zinc-blende gallium phosphide, vacancy–H defect pair (V$_\text{Ga}$–H$_\text{i}$), 0 charge state, spin-1, near-C_3v symmetry
functional: r²SCAN on HSE06 geometries
remark: such values missed their lab check; not corrected for spin contamination
spin-spin contribution to the zero-field splitting D: 655 MHz
unsigned ZFS E value (electron spin dipolar term only): 0.00 MHz

O-vacancy defect near the interface between GeO$_2$ and Ge(001), 1.9 Å into the amorphous GeO2 from interface 1, total charge 0, reaction: Ge-Ge + H2O → Ge-OH + H-Ge
functional: RPBE
remark: one path at one site in one model; may include a change elsewhere in the stack; the products have a lower arrangement; not checked against measurements
reverse barrier: 0.93 eV
reaction energy: 0.64 eV

a-In–Ga–Zn–O with cation ratio In:Ga:Zn = 1:2:1, O atom (bonded to 3 In and 1 Zn; 3.99 Å from the defect) at interstitial H (charge +1; as a hydroxyl; nearest metals Ga at 2.3 Å, Ga at 2.6 Å, In at 2.7 Å, Ga at 2.8 Å and In at 3.0 Å)
functional: r2SCAN
remark: such values missed their lab check; a learned potential made the glass
NQCC C_Q for ¹⁷O: 2.98 MHz
electric field gradient asymmetry parameter: 0.57

indium phosphide [F$\bar{4}$3m], non-dissociated screw dislocation, b = 1/2⟨110⟩, ξ ∥ ⟨110⟩, most favourable core geometry identified, periodic array of dipoles with cores spaced 20 Å
functional: HSE06 on r²SCAN geometries
remark: this method missed its lab check
E$_{HOMO}$ − E$_{VBM}$(bulk), with bulk E$_g$ = 1.36 eV: 0.38 eV
lowest unoccupied state above the bulk valence band maximum, for a bulk band gap of 1.36 eV: 1.29 eV

the aqueous oxidation of the Si-Ge bond of Si(GeH3)(OH)2-GeH3 (a cluster model of SiGe) by H2O2, 1 further explicit water, etchant at 1 mol/L, multistep oxidation
functional: ωB97M-V/SMD//B3LYP-D4
remark: this method missed its lab check; ωB97M-V's barriers for Ge and SiGe are far above those from measured etch rates
ΔG‡ at 25 °C (maximum rise in G from the reactants or any prior minimum): 105.4 kJ/mol
lg(k/s⁻¹) per bond from Eyring theory at 25 °C and c(etchant) = 1 mol/L: -5.7
base-10 logarithm of the second-order rate constant per bond in L/(mol·s) from the Eyring equation at 25 °C and infinite dilution: -5.7

aqueous [Y(C6H4O7)(H2O)5]⁻, dodecahedral, singlet, ligand bound by 1 alcohol O and 2 carboxyl O; ligand, in any protonation state: citrate
functional: B3LYP-D4/C-PCM with no outer waters
highest harmonic frequency: 3839 cm^-1

otherwise clean GaAs(001) with the β2(2×4) reconstruction, reaction In(CH3)2* → InCH3* + CH3* (decomposition of an adsorbed fragment; the group's CH3 moves to a surface As atom that is bonded to its site, and its In atom bonds to a surface As atom that is two bonds from its site) at a threefold atom at the trench's edge and the dimer atom that it bears (Ga-CH3 and As-In(CH3)2), 2.55 nm² surface cell
functional: rev-vdW-DF2//r²SCAN+rVV10
remark: r2SCAN+rVV10 missed its lab check on barriers; other bonds change too; the saddle covers only part of the step; the surface rearranged as it relaxed
activation barrier: 1.96 eV

vitreous SnO$_2$, one Kr atom, energetically preferred site in one glass model, centered 2 Å from the nearest atom of the unperturbed network, closest approach Kr–O at 2.74 Å
functional: r²SCAN+rVV10
remark: not checked against measurements; a learned potential made the glass; bonds of the glass change
gas insertion energy E$_{ins}$ (w.r.t. the free gas, negative for binding): 2.33 eV
zero-point vibrational energy (ZPVE) correction to the solution energy: 0.02 eV

SiC [F-43m], As on Si's site at the Si core of the Lomer edge dislocation, Burgers vector 1/2⟨110⟩, line along ⟨110⟩, glide plane (001), core structure: 5/7 ring, one defect per 12.3 Å of line
functional: r2SCAN
remark: this method missed its lab check in Si; the crystal between the cell's cores is strongly sheared
defect–dislocation interaction energy, attraction counted as positive, Fermi energy 0.34 eV above the valence band edge: 0.78 eV
defect–dislocation interaction energy, attraction counted as positive, Fermi energy 1.66 eV above the valence band edge: 0.78 eV

hexagonal lanthanum oxide, B-for-La substitution (B$_\text{La}$)
functional: G₀W₀@r²SCAN + r²SCAN relaxation energies
remark: r2SCAN misplaces the host's 4f levels; the carriers may be the host's own; a charge may not be stable; the host's gap may be too narrow; the carriers probably lie mostly on the host's atoms; not converged with the cell's size; not checked against measurements
(+3/+2) defect level above the top of the valence band: 0.30 eV

zinc-blende SiGe [F-43m], Au on Si's site, an ordered alloy, charge +1, spin 1, about C1 symmetry, nucleus: Si with 4 Ge at 2.39 to 2.40 Å, 3.96 Å from the atom with the most spin
functional: HSE06
remark: the ground state is unsure
atomic spin population (Voronoi partitioning): 0.039 electrons
atomic s spin population ρ$_s$ (PAW sphere): 0.001 electrons
net p-electron spin within the atom's projector augmented-wave sphere: 0.011 electrons
d-orbital spin population in the atom's PAW sphere: 0.003 electrons

baddeleyite-type hafnium oxide, Sn–N defect pair (Sn$_\text{Hf}$–N$_\text{i}$), charge 0, spin 1/2, about C1 symmetry, nucleus: Sn with 5 O at 2.02 to 2.14 Å and 1 N at 2.09 Å, part of the defect, 2.09 Å from the atom with the most spin
functional: PBEsol on HSE06 geometries
remark: the isotropic part lacks core polarization
Fermi contact term of the ¹¹⁹Sn hyperfine interaction: 181 MHz
anisotropic part (A∥ − a)/2 of the ¹¹⁹Sn hyperfine interaction: 4.89 MHz

an intermediate of the gas-phase ligand exchange Co(Me-amd)2 + Zn(C2H5)2 → Co(Me-amd)(C2H5) + Zn(Me-amd)(C2H5), quartet, with both the old and the new bonds; Me-amd: N,N'-dimethylacetamidinate
functional: ωB97X-D3(BJ)
net spin population on the first reactant fragment: 2.85

β-Si$_3$N$_4$(10$\bar{1}$0) slab capped with 4.5 NH$_2$/nm² and 4.5 NH/nm², etch step (*N)3SiF + HF(g) → (*N)2SiF2 + *NH (HF breaking the Si-N back bond), 1.32 nm² surface cell
functional: r²SCAN+rVV10
remark: not checked against measurements
pre-reaction adsorption energy (negative = favorable): -0.95 eV
ΔE$_{rxn}$ from isolated reactants to product: -0.49 eV
reaction energy from separated reactants to product at the most favorable site found: -0.69 eV

solid Fe(C17H31Si)2 (C17H31Si has SMILES CC(C)[Si]([C-]1C=CC(C)(C)C=C1)(C(C)C)C(C)C), molecular crystal, space group P$\bar{1}$, Z = 2 in the primitive cell
functional: rev-vdW-DF2
remark: this method missed its lab check on differences between like compounds; this functional's sublimation energies depend on the pseudopotentials
static-lattice sublimation energy: 172.3 kJ/mol
ΔH$_{sub}$(298 K) estimated as ΔE$_{static}$ − 2RT: 167.3 kJ/mol
ΔE (crystal → unrelaxed gas-phase molecules): 178.0 kJ/mol
conformational energy change from the in-crystal to the relaxed gas-phase geometry: -5.8 kJ/mol

carbon interstitial (C_i) in the vicinity of the Al$_2$O$_3$–4H-SiC(0001) interface, 0.5 Å into the amorphous Al$_2$O$_3$ from interface 2, the C face, (000$\bar{1}$), of 4H-SiC against Al$_2$O$_3$, bonded to 1 C + 3 Si at charge +2, bonded to 2 Al + 1 C + 1 Si at charge -4
functional: HSE06
remark: one site in one model; the glass itself may hold the carrier; includes a wider rearrangement of the stack; involves a charge that breaks a bond of the interface's own; not converged with the cell's size; this method missed its lab check
vertical transition level for charge -2 to -3 above the VBM of 4H-SiC: 3.64 eV
lattice relaxation energy following the vertical -2 → -3 transition: 0.77 eV
vertical transition level for charge -3 to -2 above the VBM of 4H-SiC: 2.06 eV
lattice relaxation energy following the vertical -3 → -2 transition: 0.81 eV
ΔQ (-2/-3): 1.5 amu^½ Å

bromellite (beryllium oxide), B-for-Be substitution (B$_\text{Be}$), spin state with total moment 1 μB for defect charge -2 and 0 μB for defect charge -3, metastable form of the defect at charge -2
functional: r2SCAN
remark: one charge is never the lowest (negative U); such values missed their lab check
Franck–Condon energy E$_{FC}$ in final charge state -2, from the ground-state geometry of initial charge state -3: 2.39 eV
Franck–Condon energy E$_{FC}$ in final charge state -3, from the ground-state geometry of initial charge state -2: 2.48 eV

hydrogen interstitial defect in a-In-Mg-O, In/Mg = 5/1, number of atoms: 145, sample index: 3
functional: HSE06 (relaxed in HSE06)
remark: a learned potential made the glass; not checked against measurements; the RPA puts such levels lower in energy
+1/-1 charge-state transition level measured downward from the CBM (each charge at its preferred site, non-hydride configurations excluded at -1): -1.29 eV
+1/-1 transition level depth below the conduction band edge, from the global-minimum site of each charge state: -1.01 eV

a-InZnO (In:Zn = 1:3), O atom (of those within 4 Å) whose 1s level changes most at an O vacancy (charge +2)
functional: r²SCAN ΔSCF
remark: not checked against measurements; a learned potential made the glass; without the cell's charged background, about 0.2 eV higher per unit of positive charge; some sites include a lasting rearrangement of the glass
average O 1s chemical shift from the mean oxygen binding energy in the defect-free film (34 sites): 0.33 eV
O 1s chemical shift with respect to the average O 1s binding energy in the defect-free film, lowest of 34 sites: -0.57 eV
O 1s BE shift vs. the defect-free film's O mean (highest of 34 sites): 1.16 eV
site-averaged oxygen 1s core-electron binding energy shift (ΔCEBE) for the 8 sites bonded to 2 indium and 2 zinc atoms, relative to the oxygen mean in the defect-free film: 0.29 eV
site-averaged oxygen 1s core-electron binding energy shift (ΔCEBE) for the 14 sites bonded to 1 indium and 3 zinc atoms, relative to the oxygen mean in the defect-free film: 0.45 eV
O 1s BE shift vs. the defect-free film's O mean (average of the 8 sites with 4 Zn as bonded neighbors): 0.41 eV

(110) face of bare molybdenum, ordered monolayer of C6H6O (R-OH → RO* + ½ H2, R = phenyl), 4.77 molecules/nm², 2 per cell
functional: optB88-vdW on rev-vdW-DF2 geometries
remark: not checked against measurements
monolayer formation energy per molecule from the uncoated substrate and the vapor (negative values favorable): -2.17 eV

amorphous-phase Ga$_2$O$_3$, Ga atom (bonded to 4 O; 3.56 Å from the defect) at an O vacancy holding one H (charge +1; as H on metal; the missing O was bonded to 3 Ga; nearest metals Ga at 1.8 Å, Ga at 2.1 Å, Ga at 2.4 Å, Ga at 3.2 Å and Ga at 3.5 Å)
functional: HSE06 on r²SCAN geometries
remark: such values missed their lab check; a learned potential made the glass
gallium-71 quadrupolar coupling C_Q: 17.2 MHz

gas-phase ligand exchange Ru(acac)2(CO)2 + Al(CH3)2Cl → Ru(acac)Cl(CO)2 + Al(acac)(CH3)2, acac: acetylacetonate
functional: transition-state theory with Eckart tunneling on ωB97M-V//ωB97X-D3(BJ) (ωB97X-V for some structures)
remark: not checked against measurements; overstated, as the saddle lies below the reactants
high-pressure-limit log₁₀(reaction efficiency per collision) at 100 °C: -1.0
high-pressure-limit log₁₀(reaction efficiency per collision) at 200 °C: -2.2
high-pressure-limit log₁₀(reaction efficiency per collision) at 300 °C: -2.9
high-pressure-limit log₁₀(reaction efficiency per collision) at 400 °C: -3.4

ordered Ga$_{0.75}$Al$_{0.25}$P [P$\bar{4}$3m], Zr-for-Ga substitution (Zr$_\text{Ga}$), chemically ordered alloy
functional: HSE06
remark: less sure for a partly filled d or f shell; this method missed its lab check
(+1/0) defect level above the top of the valence band: 1.40 eV
donor ionization energy (+1/0): 0.88 eV

CrF$_3$(01$\bar{1}$2) at its fivefold site, reaction Cr(acac)2* + F* + Sn(acac)2(g) → Cr(acac)3* + SnF(acac)(g) at a top Cr atom (originally bonded to 5 F), 1.27 nm² surface cell
functional: RPBE//r²SCAN+rVV10
remark: not checked against measurements; a state may be metastable; crowded by its periodic images; its electronic state is in doubt
ΔE$_{rxn}$ for the ligand-uptake step: 0.71 eV